Simulation summary

amorphous WO₃, OH coverage 4.1 nm⁻² (native WOx model), MoCl5 adsorbed on a full inhibitor layer of ethanol (bound by EtOH + OH* → C2H5O* + H2O; 3.4 per nm²), less one molecule per cell,, 1.46 nm² cell, gas at 10 Pa
functional: transition-state theory on rev-vdW-DF2//r2SCAN+rVV10
remark: not checked against measurements; one patch of a glass that a learned potential made; with estimated vibrations
base-10 logarithm of the equilibrium fractional coverage of the intact adsorbate at 400 °C, without reactions: -7.6

Cu (111), bare, bis(ethylcyclopentadienyl)ruthenium adsorbed on a full inhibitor layer of 1,3-diisopropylimidazol-2-ylidene (bound by IiPr → IiPr*; 1.3 per nm²), less one molecule per cell,, 1.48 nm² cell, gas at 10 Pa
functional: transition-state theory on optB88-vdW//r2SCAN+rVV10
remark: not checked against measurements; with estimated vibrations
base-10 logarithm of the equilibrium fractional coverage of the intact adsorbate at 250 °C, without reactions: -2.1